First-principles data

Calculations on cubic VCr3 intermetallic [Fm-3m, #225] with r²SCAN yield a R at λ = 450 nm of 58 %, a R at λ = 550 nm of 57 %, a R at λ = 633 nm of 55 % and a R at λ = 650 nm of 54 %.